r²SCAN+rVV10 predicts that a-Ge23S39Se38 (remark: a learned potential made the glass) has a ρ of 3.282 g cm⁻³, a Young's modulus E of 12.6 GPa, a mean coordination of 2.46, an average bond distance of 2.282 angstrom and an E_form of -0.146 eV/atom.

r²SCAN gives Ta76B24 amorphous alloy (remark: a learned potential made the glass) a ρ of 14.96 g cm⁻³, a mean coordination of 11.9, an average bond distance of 2.805 angstrom and an E_form of -0.104 eV/atom.

r²SCAN+rVV10 predicts that a-Si0.8Y0.15La0.05O0.568N0.888 (remark: a learned potential made the glass) has a ρ of 3.504 g cm⁻³, a Young's modulus E of 155 GPa, an average coordination number of the cations of 4.53, an average bond distance of 1.916 angstrom and an E_form of -1.94 eV/atom.

r²SCAN+rVV10 gives amorphous 50Al2O3–50Bi2O3 (mol%) (remark: a learned potential made the glass) a ρ of 6.363 g cm⁻³, a Young's modulus E of 70.3 GPa, an average coordination number of the cations of 4.62, an average bond distance of 2.042 angstrom and an E_form of -2.25 eV/atom.

r²SCAN gives Co64B27Mo9 amorphous alloy (remark: a learned potential made the glass) a ρ of 8.377 g cm⁻³, a mean coordination of 11.9, an average bond distance of 2.402 angstrom and an E_form of 0.0189 eV/atom.

r²SCAN+rVV10 gives amorphous 46HfO2–36MgO–18ZrO2 (mol%) (remark: a learned potential made the glass) a ρ of 6.963 g cm⁻³, a Young's modulus E of 141 GPa, an average coordination number of the cations of 5.87, an average bond distance of 2.090 angstrom and an E_form of -3.49 eV/atom.

r²SCAN+rVV10 predicts that a-Sb49In19Te32 (remark: a learned potential made the glass) has a ρ of 6.163 g cm⁻³, a Young's modulus E of 29.8 GPa, a mean coordination of 3.22, an average bond distance of 2.926 angstrom and an E_form of -0.0392 eV/atom.

r²SCAN+rVV10 gives a-As30Ge20Te50 (remark: a learned potential made the glass) a ρ of 5.283 g cm⁻³, a Young's modulus E of 23.1 GPa, a mean coordination of 2.73, an average bond distance of 2.609 angstrom and an E_form of 0.0764 eV/atom.

r²SCAN+rVV10 gives amorphous Al53Ti36Si11 oxide (remark: a learned potential made the glass) a ρ of 3.357 g cm⁻³, a Young's modulus E of 135 GPa, an average coordination number of the cations of 4.90, an average bond distance of 1.847 angstrom and an E_form of -3.21 eV/atom.

a learned potential predicts that amorphous 78SiO2–22Ta2O5 (mol%) has a ρ of 3.914 g cm⁻³, a number density (ρ_N) of 63.52 atoms/nm³ and an average coordination number of the cations of 4.434.

r²SCAN+rVV10 gives amorphous Ta51Zn35Hf14 oxide (remark: a learned potential made the glass) a ρ of 7.645 g cm⁻³, a Young's modulus E of 102 GPa, an average coordination number of the cations of 5.43, an average bond distance of 2.002 angstrom and an E_form of -2.79 eV/atom.

r²SCAN+rVV10 predicts that amorphous 49.1Ta2O5–36.1Nb2O5–14.8HfO2 (mol%) (remark: a learned potential made the glass) has a ρ of 6.034 g cm⁻³, a Young's modulus E of 81.7 GPa, an average coordination number of the cations of 5.61, an average bond distance of 1.967 angstrom and an E_form of -3.00 eV/atom.

r²SCAN+rVV10 gives amorphous Si52Al48 oxynitride with 40% N (remark: a learned potential made the glass) a ρ of 2.956 g cm⁻³, a Young's modulus E of 163 GPa, an average coordination number of the cations of 4.18, an average bond distance of 1.767 angstrom and an E_form of -2.24 eV/atom.

r²SCAN+rVV10 predicts that amorphous Si72Ti12B8P8 oxide (remark: a learned potential made the glass) has a ρ of 2.331 g cm⁻³, a Young's modulus E of 57.8 GPa, an average coordination number of the cations of 3.99, an average bond distance of 1.628 angstrom and an E_form of -2.89 eV/atom.

r²SCAN+rVV10 gives a-Si22Ge20Te58 (remark: a learned potential made the glass) a ρ of 4.730 g cm⁻³, a Young's modulus E of 22.0 GPa, a mean coordination of 2.83, an average bond distance of 2.582 angstrom and an E_form of 0.0395 eV/atom.

r²SCAN+rVV10 gives amorphous 33.3In2O3–46.7ZnO–13.3SnO2–6.7ZrO2 (mol%) (remark: a learned potential made the glass) a ρ of 6.414 g cm⁻³, a Young's modulus E of 108 GPa, an average coordination number of the cations of 5.21, an average bond distance of 2.096 angstrom and an E_form of -1.82 eV/atom.

a learned potential predicts that a-Ge20Ga12Te68 has a ρ of 5.309 g cm⁻³, a number density (ρ_N) of 29.16 atoms/nm³ and a mean coordination number ⟨r⟩ of 2.806.

r²SCAN+rVV10 predicts that amorphous 76.5HfO2–23.5Al2O3 (mol%) (remark: a learned potential made the glass) has a ρ of 7.561 g cm⁻³, a Young's modulus E of 149 GPa, an average coordination number of the cations of 5.70, an average bond distance of 2.015 angstrom and an E_form of -3.55 eV/atom.

a learned potential predicts that a-Ge31Se58S11 has a ρ of 3.662 g cm⁻³, a number density (ρ_N) of 30.70 atoms/nm³ and a mean coordination number ⟨r⟩ of 2.63.

r²SCAN+rVV10 gives a-Ge8Se92 (remark: a learned potential made the glass) a ρ of 4.194 g cm⁻³, a Young's modulus E of 11.9 GPa, a mean coordination of 2.16, an average bond distance of 2.365 angstrom and an E_form of 0.0184 eV/atom.

r²SCAN+rVV10 predicts that amorphous 42.9Ta2O5–57.1BaO (mol%) (remark: a learned potential made the glass) has a ρ of 6.715 g cm⁻³, a Young's modulus E of 58.2 GPa, an average coordination number of the cations of 6.39, an average bond distance of 2.360 angstrom and an E_form of -3.20 eV/atom.

r²SCAN+rVV10 gives a-Si0.7B0.3O0.868N0.655 (remark: a learned potential made the glass) a ρ of 2.512 g cm⁻³, a Young's modulus E of 126 GPa, an average coordination number of the cations of 3.69, an average bond distance of 1.620 angstrom and an E_form of -1.96 eV/atom.

r²SCAN+rVV10 gives amorphous 36.1Bi2O3–51.7ZrO2–12.2TiO2 (mol%) (remark: a learned potential made the glass) a ρ of 7.198 g cm⁻³, a Young's modulus E of 75.0 GPa, an average coordination number of the cations of 5.68, an average bond distance of 2.195 angstrom and an E_form of -2.48 eV/atom.

a learned potential gives amorphous Si59Y41 oxide a ρ of 3.502 g cm⁻³, a number density (ρ_N) of 72.13 atoms/nm³ and an average coordination number of the cations of 5.042.

r²SCAN+rVV10 predicts that a-Ge38Se40Te22 (remark: a learned potential made the glass) has a ρ of 4.704 g cm⁻³, a Young's modulus E of 19.7 GPa, a mean coordination of 2.74, an average bond distance of 2.492 angstrom and an E_form of -0.0955 eV/atom.

r²SCAN+rVV10 gives amorphous 9.6Bi2O3–14.7TiO2–3.4Ga2O3–72.3TeO2 (mol%) (remark: a learned potential made the glass) a ρ of 5.923 g cm⁻³, a Young's modulus E of 50.2 GPa, an average coordination number of the cations of 4.57, an average bond distance of 2.039 angstrom and an E_form of -1.49 eV/atom.

r²SCAN+rVV10 predicts that amorphous In63Zn37 oxide (remark: a learned potential made the glass) has a ρ of 6.551 g cm⁻³, a Young's modulus E of 105 GPa, an average coordination number of the cations of 5.12, an average bond distance of 2.112 angstrom and an E_form of -1.70 eV/atom.

r²SCAN+rVV10 predicts that amorphous 67.7SnO2–7.5Ga2O3–15.1WO3–9.7HfO2 (mol%) (remark: a learned potential made the glass) has a ρ of 6.718 g cm⁻³, a Young's modulus E of 113 GPa, an average coordination number of the cations of 5.66, an average bond distance of 2.023 angstrom and an E_form of -2.02 eV/atom.

r²SCAN+rVV10 gives a-Ge19Se81 (remark: a learned potential made the glass) a ρ of 4.173 g cm⁻³, a Young's modulus E of 12.3 GPa, a mean coordination of 2.38, an average bond distance of 2.375 angstrom and an E_form of -0.0860 eV/atom.

r²SCAN+rVV10 predicts that amorphous 36.1In2O3–34GeO2–17.7SiO2–12.2SnO2 (mol%) (remark: a learned potential made the glass) has a ρ of 5.689 g cm⁻³, a Young's modulus E of 92.4 GPa, an average coordination number of the cations of 5.10, an average bond distance of 2.012 angstrom and an E_form of -1.94 eV/atom.

r²SCAN+rVV10 gives amorphous Zr35Hf34Y31 oxynitride with 49% N (remark: a learned potential made the glass) a ρ of 6.852 g cm⁻³, a Young's modulus E of 129 GPa, an average coordination number of the cations of 5.76, an average bond distance of 2.204 angstrom and an E_form of -2.70 eV/atom.

r²SCAN+rVV10 gives amorphous 82.3SnO2–13.5WO3–4.2Ga2O3 (mol%) (remark: a learned potential made the glass) a ρ of 6.400 g cm⁻³, a Young's modulus E of 105 GPa, an average coordination number of the cations of 5.64, an average bond distance of 2.028 angstrom and an E_form of -1.82 eV/atom.